DFT results

r²SCAN run on Pd2Au8InSn (P-1), -2.25% biaxial strain in the (001) plane, other dimensions held finished: average nearest-neighbor distance = 2.779 Å, shortest center-to-vertex distance in the Sn coordination polyhedron = 2.773 Å, longest Sn–neighbour distance in the first coordination sphere = 3.007 Å
r²SCAN run on Pt₂Mg (Fd-3m), constrained to the MgNi₂ lattice finished: average nearest-neighbor distance = 2.519 Å, average Pt-site bond length (6 nearest neighbors) = 2.382 Å
GGA-PBEsol run on RuAg (P4/mmm), constrained to the AgCu lattice finished: average nearest-neighbor distance = 2.677 Å, average Ru-site bond length (12 nearest neighbors) = 2.712 Å
HSE run on CdPb₃Te₄ (R-3m), +2.4% biaxial strain parallel to (0001), zero out-of-plane strain finished: average nearest-neighbor distance = 3.230 Å, shortest center-to-vertex distance in the Pb coordination polyhedron = 3.285 Å, longest Pb–neighbour distance in the first coordination sphere = 3.309 Å
r²SCAN run on NiTa₃W₂ (P4/mmm), under +2.25% shear between [001] and [100] finished: average nearest-neighbor distance = 2.701 Å, shortest center-to-vertex distance in the W coordination polyhedron = 2.622 Å, longest W–neighbour distance in the first coordination sphere = 2.795 Å
r²SCAN run on Sc2Pb (P4/nmm), on the lattice of Sc2Sb finished: average nearest-neighbor distance = 2.971 Å, average Pb-site bond length (9 nearest neighbors) = 3.032 Å
r²SCAN run on MoGe₂ (P6₂22), constrained to the TaGe₂ lattice finished: average nearest-neighbor distance = 2.668 Å, average Mo-site bond length (10 nearest neighbors) = 2.788 Å
GGA-PBEsol run on Cd₄S₂SeTe (P3m1), ε = -3% along [0001], all other strain components zero finished: average nearest-neighbor distance = 2.555 Å, shortest center-to-vertex distance in the Cd coordination polyhedron = 2.501 Å, longest Cd–neighbour distance in the first coordination sphere = 2.769 Å
GGA-PBEsol run on Rh₃Mn₂In (P4/mmm), ε = +1.6% along [001], all other strain components zero finished: average nearest-neighbor distance = 2.635 Å, shortest center-to-vertex distance in the In coordination polyhedron = 2.776 Å, longest In–neighbour distance in the first coordination sphere = 3.205 Å
r²SCAN run on Ru₃Nb₂Mn₃ (Cmmm), constrained to the Nb₂V₃Ru₃ lattice finished: average nearest-neighbor distance = 2.654 Å, average distance from the Mn site to the atoms in its nearest-neighbour shell = 2.802 Å
GGA-PBEsol run on Li7Mn5O12 (P2/m), -3% biaxial strain in the (100) plane, other dimensions held finished: average nearest-neighbor distance = 1.913 Å, shortest center-to-vertex distance in the Mn coordination polyhedron = 1.863 Å, longest Mn–neighbour distance in the first coordination sphere = 1.945 Å
r²SCAN run on Hg₃MgS₂Se₂ (R3m), +2% biaxial strain parallel to (0001), zero out-of-plane strain finished: average nearest-neighbor distance = 2.593 Å, shortest center-to-vertex distance in the Hg coordination polyhedron = 2.599 Å, longest Hg–neighbour distance in the first coordination sphere = 2.715 Å
GGA-PBEsol run on SiO₂ (Ia-3d), +1.5% biaxial strain parallel to (111), zero out-of-plane strain finished: average nearest-neighbor distance = 1.626 Å, shortest center-to-vertex distance in the O coordination polyhedron = 1.625 Å, longest O–neighbour distance in the first coordination sphere = 1.631 Å
r²SCAN run on CsLiHg4Bi2 (P3m1), on the lattice of CsNa4LiBi2 finished: average nearest-neighbor distance = 3.152 Å, average distance from the Hg site to the atoms in its nearest-neighbour shell = 3.392 Å
HSE run on Cs2TlCl5 (I4mm), +1.5% uniaxial strain along [110], other dimensions held finished: average nearest-neighbor distance = 2.803 Å, shortest center-to-vertex distance in the Cl coordination polyhedron = 2.455 Å, longest Cl–neighbour distance in the first coordination sphere = 2.560 Å
r²SCAN run on Pt7Cu (Fm-3m), +3% biaxial strain in the (001) plane, other dimensions held finished: average nearest-neighbor distance = 2.804 Å, shortest center-to-vertex distance in the Cu coordination polyhedron = 2.804 Å, longest Cu–neighbour distance in the first coordination sphere = 2.845 Å
GGA-PBEsol run on Ni₁₆RuCo (C2/m), constrained to the CoRuCu₁₆ lattice finished: average nearest-neighbor distance = 2.512 Å, average Ni-site bond length (12 nearest neighbors) = 2.529 Å
r²SCAN run on AlGaPd₂Co₂Ti₂ (P-4m2), constrained to the Mn₂Co₂Pd₂GaAl lattice finished: average nearest-neighbor distance = 2.575 Å, average Ti-site bond length (8 nearest neighbors) = 2.580 Å
r²SCAN run on Sn₂Si₄C₃Ge₃ (Pmm2), +2% biaxial strain parallel to (010), zero out-of-plane strain finished: average nearest-neighbor distance = 2.138 Å, shortest center-to-vertex distance in the Sn coordination polyhedron = 2.261 Å, longest Sn–neighbour distance in the first coordination sphere = 2.298 Å
r²SCAN run on Zr₂CaBaO₆ (Amm2), constrained to the BaCaTi₂O₆ lattice finished: average nearest-neighbor distance = 2.059 Å, average Zr-site bond length (6 nearest neighbors) = 1.980 Å
r²SCAN run on TiCaF₆ (Fm-3m), constrained to the CaWF₆ lattice finished: average nearest-neighbor distance = 1.946 Å, average Ti-site bond length (6 nearest neighbors) = 1.891 Å
r²SCAN run on WFeO₄ (P-1), constrained to the CuWO₄ lattice finished: average nearest-neighbor distance = 1.865 Å, average Fe-site bond length (4 nearest neighbors) = 2.019 Å
r²SCAN run on Ga₃PAs₂ (I-4m2), constrained to the In₃PAs₂ lattice finished: average nearest-neighbor distance = 2.607 Å, average Ga-site bond length (4 nearest neighbors) = 2.616 Å
r²SCAN run on V₇Ta (I4/mmm), under +3% shear between [001] and [100] finished: average nearest-neighbor distance = 2.564 Å, shortest center-to-vertex distance in the V coordination polyhedron = 2.538 Å, longest V–neighbour distance in the first coordination sphere = 3.165 Å